Calculated properties

We ran r²SCAN + one-dimensional multiphonon theory with HSE06 coupling on a carbon-for-oxygen substitution (C_{O}) in monoclinic HfO2 (space group #14) (O sublattice position coordinated by 4 Hf atoms, mean separation 2.20 Å, total spin magnetization 0 μB (charge state 0), 1 μB (charge state -1)) (remark: one charge is never the lowest (negative U); the spin is unsure; a lower electronic state was found; the carrier changes its orbital on the way; one vibration describes it poorly; from an extrapolated curve; near or past the s-wave limit, so it only shows fast capture; such values missed their lab check badly, and real capture can be far faster) and found that its electron capture cross section by direct multiphonon emission at room temperature for the defect in charge state 0 is 6.9e-15 cm².